First-principles data

According to DFT-LDA, orthorhombic ordered In0.4Al0.6As (Imm2) has a calculated band gap of 0.78 eV. According to GGA-PBE, a tetragonal RuFe2Ni(110) slab (P4/mmm) (8.4 Å film) has a calculated band gap of 0.00 eV. At the HSE06@PBE level, Hf4ZrSe10 (C2/m) shows a calculated band gap of 1.22 eV. According to HSE06@PBE, a trigonal Ca2Zn2S3Se(11-20) slab (P3m1) (8.3 Å film) has a calculated band gap of 3.32 eV.